At the DFT (LDA) level, the (010) face of Ga$_3$NAsSb (Imm2, No. 44) (9.8-Å-thick slab) shows an electronic density of states near the Fermi level (within about 0.2 eV) of 0.193 states/eV per atom.

According to r²SCAN+rVV10, BaAsF (C2/m, No. 12) has an electronic density of states near the Fermi level (within about 0.2 eV) of 0.103 states/eV per atom.

At the sX-LDA level, the (100) surface of ScAlGe (Cmcm) (9.8 Å film) shows a WF of 4.03 eV.

According to PBEsol+D3, the (100) face of Hg$_4$ZnSe$_2$Te$_3$ (Imm2, No. 44) (8.9-Å-thick slab) has an electron affinity (EA) of 4.18 eV.

At the DFT-r2SCAN level, a neutral vacancy on the W sublattice (site 3 of 3) in W$_3$Mo (C2/m, No. 12) (32-site supercell, μ_Mo at the Mo-rich limit) (remark: doubtful) shows a formation energy E$_f$ of 3.47 eV.

According to vdW-DF-C09, the (110) face of AgBSe$_2$ (I-42d, No. 122) (4.0-Å-thick slab) has an electron affinity (EA) of 3.68 eV.

According to SOGGA, a neutral vacancy on the Zr sublattice (site 2 of 2) in Zr$_4$TiIn$_5$ (P4/mmm, No. 123) (40-atom supercell, elemental reference states) (remark: doubtful: it includes the strain energy of another functional's geometry) has a formation energy E$_f$ of 1.80 eV.

According to DFT-PBEsol, RbTl$_3$La$_2$In$_2$O$_8$ (C2/m, No. 12) has a harmonic average of the effective mass of holes over crystal directions of 1.125 mₑ.